SevenNet-0 (machine-learned potential) predicts that trigonal Co₂PtAl₃ in P3m1, No. 156 has an atomic volume of 14 Å^3/atom.

PBEsol predicts that hexagonal VZnGa in P6₃/mmc, No. 194 (at 6 GPa) has an atomic volume of 13 Å^3/atom.

PET-MAD-S 1.6 (machine-learned potential) predicts that monoclinic AgGa₂S₃Cl in Cm, No. 8 has an atomic volume of 23 Å^3/atom.

MACE-MPA-0 (machine-learned potential) predicts that tetragonal LaMo₂Si₂C in P4/mmm, No. 123 has an atomic volume of 17 Å^3/atom.